When an In atom (bonded to 6 O; 3.76 Å from the defect) at interstitial H (charge +1; as a hydroxyl; nearest metals Ga at 2.4 Å, Zn at 2.4 Å, Zn at 2.5 Å, Zn at 2.8 Å and Ga at 2.9 Å) in amorphous InGaZnO4 is calculated with r²SCAN (remark: not checked against measurements; a learned potential made the glass; without the cell's charged background, about 0.2 eV higher per unit of positive charge; with the core hole its sign may differ), the initial-state In 1s binding-energy shift (relative to its element's mean in the defect-free film) is -0.65 eV and the initial-state In 1s binding-energy shift (relative to the same atom without the defect) is 0.00 eV.